Calculated properties

formula; space group; system; measured; method; remark; result
rhombohedral ordered In₀.₅Ga₀.₅S₀.₅Se₀.₅; #160; -; -; PET-OMat-S+D3(BJ) (machine-learned potential); -; ΔEf -0.56 eV atom⁻¹
tetragonal CuSnO₂; #99; sheet, 3 layers; -; PBE+D3(BJ); doubtful; WF 5.17 eV
alpha-NbPd₃; -; neutral vacant palladium site (Va_Pd) (site 1 of 2), 36-atom cell, Nb-rich; -; DFT-r2SCAN; doubtful: it includes the strain energy of another functional's geometry; ΔEf 1.05 eV
WC-type NbN; -; -; NbN (phase not stated): formation enthalpy = -235.1 kJ/mol (298 K); DFT-PBE; -; ΔEf -1.17 eV atom⁻¹
Cd4SeS2Te; Pmm2; -; -; Stillinger-Weber (force field); -; bulk modulus K 54 GPa
cubic Li₃NbS₄; #215; selenium-for-sulfur substitution (Se_S), 1 in 16; -; DFT-r2SCAN; -; "lattice parameter a 6.058 Å; ⟨dNN⟩ (dopant site, 4-fold coordination) 2.588 Å"
orthorhombic PbGe₇; #25; -; -; DFT (LDA); -; DOS near EF (about ±0.4 eV) 0.076 states/eV per atom
trigonal In₂AlPAs₂; #156; (112̄0)-oriented surface, 8.4 Å film; -; DFT-PBE; -; "mean NN distance 2.514 Å; film thickness t from the outermost nuclear positions 7.132 Å; minimum distance between any two atoms 2.460 Å"
MoSeTe; -; neutral Te-on-Se antisite in a sheet, 36-atom cell; -; HSE06@PBE; doubtful; E_vac − E_VBM 5.51 eV
Bi2Te3; R-3m; sheet, 2 layers; Bi2Te3 (R-3m): ionisation energy = 5.3 eV (photoemission threshold); DFT (LDA); -; E_vac − E_VBM 5.23 eV
orthorhombic Hf₂PbSi; #31; (100)-oriented surface, 4.0 Å film; -; DFT-PBE; -; theoretical energy gap 0.00 eV
Cu2MnSn; Cmcm; (001) surface, 4.3 Å film; -; MACE-MPA-0 (machine-learned potential); -; E_surf 0.88 J m⁻²